Calculated properties

According to rVV10, ScOI (C2/m) (ε_biax = -3% in the (100) plane, all other strains zero) has a conduction-band effective mass of 1.55 m_e. At the DFT (PBEsol) level, CdZn5Se4Te2 (P31m) ((0001) in-plane biaxial strain of +0.8%) shows a conduction-band effective mass of 0.08 m_e. At the rVV10 level, CH3Cl3Sn (Pnma) shows a conduction-band effective mass of 0.67 m_e. According to HSE06+D3, C4H15B11Br6Si (P-1) has a conduction-band effective mass of 0.99 m_e.